Computed values

Formula; Symmetry; Case; Method; Remark; Result
B4 ZnO; -; nitrogen in an interstitial position (Nᵢ), charge +1, spin 1, about Cs symmetry; r²SCAN on HSE06 geometries; -; "net spin on all the N atoms 1.12 electrons; net spin on all the O atoms 0.72 electrons; net spin on all the Zn atoms 0.16 electrons"
amorphous InGaZnO₄ with 6.9 OH/nm²; -; "reaction O-Hf(NMe2)3* + H2O → O-Hf(NMe2)2(OH)* + HNMe2 (co-reactant's ligand exchange; following O-H* + Hf(NMe2)4 → O-Hf(NMe2)3* + HNMe2; the grafted Hf is bonded to one O and one OH of the surface), 1.16 nm² cell"; r²SCAN+rVV10; "not checked against measurements; one patch of a glass that a learned potential made; other bonds change too"; "reaction energy (from the separated reactants to the separated products) -0.93 eV; reaction energy (from the separated reactants to the adsorbed products, before desorption) -1.84 eV; desorption energy of the gaseous product 0.90 eV"
C; Fd-3m; boron–vacancy pair (B_C–V_C), charge 0, spin 1/2, about Cs symmetry; r²SCAN on HSE06 geometries; may be spin-contaminated; "net spin on all the B atoms -0.02 electrons; net spin on all the C atoms 1.02 electrons"
Ga replacing Zn at the 180° (11-20) DW in wurtzite-phase ZnO; -; the armchair inversion boundary, charge +1, one defect per 116 Å² of wall, wall moving held flat; HSE06 on r²SCAN+rVV10 geometries; not checked against measurements; barrier for the same area of wall without the defect 0.965 eV